First-principles data

compound & symmetry & system & functional & result \\
\hline
HgZnSSe & R3m & - & r²SCAN0 & computed minimum direct energy gap 1.519 eV \\
MoO₆W & P4mm, tetragonal & -0.8% uniaxial strain along [100] & HSEsol & computed energy band gap 1.1 eV \\